formula; space group; method; result
trigonal Pu3I7Cl; P3m1; r2SCAN+rVV10; "sizes of spin moments (with spin-orbit coupling, Pu) 4.87 μB; net spin moment (with spin-orbit coupling) 15.58 μB per formula unit"
orthorhombic Mn2Pt5Ge; Pbam; r2SCAN; sizes of spin moments (with spin-orbit coupling, Mn) 4.13 μB
C15 YbNi2; -; r2SCAN; "sizes of spin moments (with spin-orbit coupling, Yb) 0.20 μB; sizes of spin moments (with spin-orbit coupling, Ni) 0.25 μB; net spin moment (with spin-orbit coupling) 0.59 μB per formula unit"
trigonal Mn2Rh3Sb; P-3m1; r2SCAN; "sizes of spin moments (with spin-orbit coupling, Mn) 4.00 μB; net spin moment (with spin-orbit coupling) 9.99 μB per formula unit"
trigonal RbRuTeO6; P312; r2SCAN; sizes of spin moments (with spin-orbit coupling, Ru) 1.52 μB
rhombohedral CoAuGe2; R-3m; r2SCAN; sizes of spin moments (with spin-orbit coupling, Co) 1.02 μB
trigonal BaBiRuO6; P312; r2SCAN; sizes of spin moments (with spin-orbit coupling, Ru) 1.46 μB
triclinic CoCm2(SO4)2(TeO3)2; P-1; r2SCAN+U; "sizes of spin moments (with spin-orbit coupling, Co) 2.62 μB; sizes of spin moments (with spin-orbit coupling, Cm) 6.26 μB; net spin moment (with spin-orbit coupling) 3.00 μB per formula unit"
monoclinic YSc2Hf; C2/m; r2SCAN; sizes of spin moments (with spin-orbit coupling, Y) 0.17 μB
monoclinic HgCdF5; C2/c; r2SCAN; sizes of spin moments (with spin-orbit coupling, Hg) 0.28 μB
orthorhombic Ti5TaCo6; Cmmm; r2SCAN; "sizes of spin moments (with spin-orbit coupling, Ti) 0.19 μB; sizes of spin moments (with spin-orbit coupling, Co) 1.43 μB; net spin moment (with spin-orbit coupling) 6.40 μB per formula unit"
Zr5FeBi3; P-62m; r2SCAN; sizes of spin moments (with spin-orbit coupling, Fe) 2.38 μB
Sc2PtAl3; P63/mmc; r2SCAN; "sizes of spin moments (with spin-orbit coupling, Sc) 0.31 μB; net spin moment (with spin-orbit coupling) 1.02 μB per formula unit"
orthorhombic YPa2O6; Immm; r2SCAN; "sizes of spin moments (with spin-orbit coupling, Pa) 0.27 μB; net spin moment (with spin-orbit coupling) 0.72 μB per formula unit"
monoclinic Cs2Ag2PuSe4; C2/m; r2SCAN+rVV10; sizes of spin moments (with spin-orbit coupling, Pu) 4.10 μB
orthorhombic Co3Pt13; Amm2; r2SCAN; "sizes of spin moments (with spin-orbit coupling, Co) 2.31 μB; net spin moment (with spin-orbit coupling) 10.60 μB per formula unit"